Calculated properties

We ran r2SCAN+D4 on RhTe$_3$ in Pnma and found that its current spin polarization (I$_{maj}$ − I$_{min}$)/(I$_{maj}$ + I$_{min}$) is 0.0 %, its v$_F$ (rms) is 4.78 10⁵ m/s, its ħω_p (minimum over directions) is 1.20 eV, its maximum Drude plasma frequency is 4.16 eV, its ρ × λ is 35.8 10⁻¹⁶ Ω m² and its resistivity–mean free path product along the most favorable axis is 14.9 10⁻¹⁶ Ω m².

We ran PBE, for the best-conducting or the mean polarisation on LiScCu2 in Fm-3m (wavelength: 633, thickness: 10) and found that its lowest plasmon energy (best-conducting or mean polarization) is 12.05 eV.

When Ca$_2$InSbSe$_4$ in Cmmm is calculated with rev-vdW-DF2, the ρ is 4.94 g/cc, the energy relative to competing phases is 32 meV atom⁻¹ and the N(E$_F$) is 0.01 per eV per atom.

When InO(OH) in Pmn2$_1$ is calculated with r²SCAN, the static dielectric constant is 10.

When MgHgPO$_4$ in P1 is calculated with r2SCAN+rVV10, the ρ is 5.00 g/cc, the energy relative to competing phases is 69 meV atom⁻¹ and the cohesive energy E$_c$ is 4.73 eV/atom.

We ran perturbation theory for the dielectric response (r2SCAN) on CdSb$_2$O$_4$ in C2/m and found that its high-frequency relative permittivity used in polaron modelling is 4.86.

We ran r2SCAN+rVV10 on BaPtSb in P$\bar{6}$m2 and found that its ρ is 8.57 g/cc, its energy relative to competing phases is -54 meV atom⁻¹, its cohesive energy E$_c$ is 4.79 eV/atom and its N(E$_F$) is 0.60 per eV per atom.

We ran r²SCAN on TiVH$_3$ in Cmmm and found that its ρ is 4.34 g/cc, its energy relative to competing phases is 70 meV atom⁻¹, its cohesive energy E$_c$ is 3.63 eV/atom and its N(E$_F$) is 0.09 per eV per atom.

We ran HSE on KI3Br3 in P1 and found that its calculated direct gap E$_g$^dir is 2.41 eV.

When Cu2ZrGa in Fm-3m is calculated with linear response in PBEsol, the electron-phonon coupling strength is 0.48.

We ran phonons at Γ and the response to a field (r2SCAN) on Mg2GeO4 in Imma (temperature: 300, bands: hse06, carriers: electrons, doping: 19) and found that its relative permittivity ε$_r$ (static, AMSET input) is 9.3 and its effective polar optical phonon energy ħω_po is 78 meV.

We ran r2SCAN+rVV10 on Ac$_4$SbTe$_7$ in P$\bar{4}$m2 and found that its magnetization M is 0.0 μB/atom.